Calculations on the reaction CH3CH2I* → CH3CHI* + H* on Ru(0001) precovered with 1.3 dmbd per nm² (1.59 nm² cell, dmbd: 2,3-dimethylbutadiene) with rev-vdW-DF2 (remark: this method missed its lab check on clean surfaces' barriers; any barrier to entering the layer is left out; only an estimate, as no saddle converged; further bonds break past the saddle; the top lies below the separated reactants or products) yield an energy of the activated complex relative to the reactant in the gas phase of -0.63 eV.
With optB88-vdW//rev-vdW-DF2, we obtain for the reaction N2H4* → 2 NH2* on Mo(321) precovered with 3.6 N(CH3)2 per nm² (1.11 nm² cell) (remark: the same calculation in rev-vdW-DF2 missed its lab check on clean surfaces' barriers; any barrier to entering the layer is left out) an energy of the activated complex relative to the reactant in the gas phase of -0.82 eV.